{"formula": "Sn3Br2I4", "sg": "P-3m1, #164", "case": "substitutional selenium on the bromine site (SeBr), doped with 25% selenium", "xc": "r²SCAN+rVV10", "remark": "doubtful: the moment doesn't fit the electron count, so bands are partly filled on this k-mesh", "calculated max. energy gap near E_F [eV]": 1.131, "calculated electronic gap between occupied and empty levels [eV]": 0.000}
{"formula": "B20 CoSi", "sg": "P213, #198", "case": "substitutional cadmium on the silicon site (CdSi), site fraction 1/16", "xc": "GGA-PBEsol", "remark": "doubtful", "substitution energy [eV]": 3.20}
{"formula": "Sr2Cu2BiSb", "sg": "C2/m, #12", "xc": "PET-OMat-S (machine-learned potential)", "transverse acoustic velocity v_T in polycrystalline form [km s⁻¹]": 2.126, "θ_D from the mean sound velocity [K]": 232.9}
{"formula": "Sc4ZrRu5", "sg": "P4/mmm, #123", "case": "(110)-oriented surface, 4.5 Å thick film", "xc": "HISS", "density of states N(E) averaged over approximately E_F ± 0.2 eV [states/eV per atom]": 0.602}
{"formula": "Ti4TaW13", "sg": "Cm, #8", "case": "pair in the far arrangement", "xc": "GGA-PBEsol", "remark": "doubtful: the reference from which the result counts may be unsound", "pairwise interaction energy ΔE_int (positive = repulsive) [eV]": 0.051}
{"formula": "TiNb3C3", "sg": "R3m, #160", "xc": "r²SCAN", "density of states N(E) averaged over approximately E_F ± 0.2 eV [states/eV per atom]": 0.550}
{"formula": "SnGeO3", "sg": "P21/c", "case": "Si substituting for Ge, 1 in 8", "xc": "HSE", "calculated max. energy gap near E_F [eV]": 2.898, "calculated electronic gap between occupied and empty levels [eV]": 2.898}
{"formula": "Ir2Si", "sg": "Pnma, #62", "case": "substitutional copper on the silicon site (CuSi), doped with 25% copper", "xc": "r²SCAN", "density of states N(E) averaged over approximately E_F ± 0.4 eV [states/eV per atom]": 0.567}
{"formula": "Cs2HgClBr3", "sg": "Immm, #71", "case": "(100)-oriented surface, 5.4 Å thick film", "xc": "HSE", "VBM depth below vacuum [eV]": 6.12}
{"formula": "Na2UTe2O10", "sg": "C2/m, #12", "xc": "HSE", "calculated max. energy gap near E_F [eV]": 3.823, "calculated electronic gap between occupied and empty levels [eV]": 3.823}
{"formula": "Zr4GeC2S", "sg": "P-6m2", "case": "(11-20) surface, 8.4 Å film", "xc": "PET-OMAD-S (machine-learned potential)", "E_surf [J m-2]": 2.21}
{"formula": "PdPtGe", "sg": "P4/nmm", "case": "(100) surface, 7.7 Å film", "xc": "r²SCAN", "avg. NN distance r_NN [Å]": 2.451, "slab thickness d between the centres of the outermost atoms [Å]": 5.984, "min. internuclear distance [Å]": 2.436}
{"formula": "MgAg2Cu", "case": "(110)-oriented film, thickness ~11 Å, Li replacing the outermost Ag atoms", "xc": "GGA-PBEsol", "work function Φ [eV]": 3.71}
{"formula": "SrAu2ZnGa", "sg": "I-4m2, #119", "xc": "PET-OMat-S (machine-learned potential)", "compression modulus [GPa]": 61}
{"formula": "GeS2", "sg": "Fdd2, #43", "case": "substitutional tungsten on the germanium site (WGe) (site 2 of 2), site fraction 1/12", "xc": "r²SCANh", "calculated electronic gap between occupied and empty levels [eV]": 1.220}
{"formula": "Sc2AuAl3", "sg": "R-3m", "xc": "GGA-PBEsol", "density of states N(E) averaged over approximately E_F ± 0.4 eV [states/eV per atom]": 0.712}
{"formula": "MgLaPt4Al2", "sg": "R-3m, #166", "case": "(11-20)-oriented surface, 10.7 Å thick film", "xc": "HSE", "density of states N(E) averaged over approximately E_F ± 0.2 eV [states/eV per atom]": 0.359}
{"formula": "Y2Hf3Zn2", "sg": "R3m, #160", "case": "substitutional cadmium on the zinc site (CdZn) (next to 4 Hf, 4 Y and 3 Zn), site fraction 1/8", "xc": "GGA-PBEsol", "substitution energy [eV]": 0.29}
{"formula": "ScBiSe", "sg": "P4/nmm, #129", "xc": "GGA-PBEsol", "density of states N(E) averaged over approximately E_F ± 0.2 eV [states/eV per atom]": 0.452, "Voigt–Reuss–Hill shear modulus [GPa]": 34.63, "polycrystalline Young's modulus (Hill) [GPa]": 85.94, "elastic tensor component C11 [GPa]": 117.5, "elastic tensor component C12 [GPa]": 44.42, "elastic tensor component C13 [GPa]": 21.43}
{"formula": "TiRuO4", "sg": "P21/c, #14", "case": "(001)-oriented surface, 7.3 Å thick film", "xc": "r²SCAN", "E_surf [J m-2]": 1.52}
{"formula": "CaY2Cu2Al7", "sg": "R-3m, #166", "case": "substitutional gallium on the aluminum site (GaAl) (6-fold site), site fraction 1/28", "xc": "r²SCAN", "unit-cell parameter a [Å]": 5.508, "unit cell dimension c [Å]": 25.39, "average distance from the dopant site to its 6 nearest neighbors [Å]": 2.768, "change in average atomic volume [%]": -0.147}
{"formula": "MnZrS3", "sg": "P21/m, #11", "case": "(001)-oriented surface, 14.4 Å thick film", "xc": "HSE", "largest atomic spin magnetic moment [Bohr magnetons]": 4.466}
{"formula": "CsYSnCl6", "sg": "P312, #149", "case": "(11-20)-oriented surface, 7.2 Å thick film", "xc": "LDA", "VBM depth below vacuum [eV]": 6.91}
{"formula": "In2Al2AsSb3", "sg": "Cm, #8", "case": "substitutional tellurium on the arsenic site (TeAs) (next to 3 Al and 1 In), site fraction 1/6", "xc": "mBEEF", "remark": "doubtful: it includes the strain energy of another functional's geometry", "substitution energy [eV]": 0.43}